{"formula": "VSbO5", "sg": "P21/m, no. 11", "xc": "HSE06", "calculated band-gap energy [eV]": 3.73}
{"formula": "Ti4K7ON7", "sg": "Pmc21, no. 26", "xc": "r2SCANh", "magnetization M [μ_B/atom]": 0.00}
{"formula": "Ga6BiLiO12(10-10) slab", "sg": "R-3, no. 148", "xc": "r2SCAN+rVV10", "VBM depth below vacuum (semi-local functional) [eV]": 7.45, "electron affinity (semilocal DFT) [eV]": 5.63}
{"formula": "GaNi3Si5(132) slab", "sg": "Imm2, no. 44", "case": "no spin", "xc": "r²SCAN", "surface energy per unit area [J m⁻²]": 1.41}